With HISS, we obtain for a substitutional H on an O site in amorphous indium germanium oxide (In/Ge = 5/1) (remark: a learned potential made the glass; not checked against measurements; leaves out levels buried in the valence band; some of its traps are shallow in r2SCAN, and may ionise in a larger cell) a std. dev. over sites of the occupied defect KS level, charge -1 of 0.46 eV. Calculations on an O vacancy in amorphous In-Mg oxide (In:Mg = 5:1) with HSE06 (relaxed in HSE06) (remark: a learned potential made the glass; probably too shallow; leaves out levels buried in the valence band; some of its traps are shallow in r2SCAN, and may ionise in a larger cell) yield a std. dev. over sites of the occupied defect KS level, charge 0 of 0.28 eV.